An O atom (bonded to 2 In, 1 Ga and 1 Zn; 2.78 Å from the defect) at interstitial H (charge -1; as a hydroxyl; nearest metals Zn at 2.4 Å, Zn at 2.5 Å, Ga at 2.5 Å, Ga at 2.5 Å and In at 2.8 Å) in InGaZnO$_{4}$ in the amorphous state was studied in LAK on r²SCAN geometries (remark: such values missed their lab check; a learned potential made the glass; metals trap two of the electrons, and in HSE06 such forms are almost never as stable as charge +1; the sign means little, as η is near 1), where its C_Q(¹⁷O) equals 1.77 MHz.
Within r²SCAN+rVV10, a pseudomorphic Co overlayer on Pt(100) (remark: this method missed its lab check on wetting; the program warned about an electronic state; the reference is hcp Co, though this method puts fcc lower) is found to have an energy per atom to add ML 2, referenced to strain-free bulk metal of 0.04 eV and an energy per atom to add ML 3, referenced to strain-free bulk metal of 0.03 eV.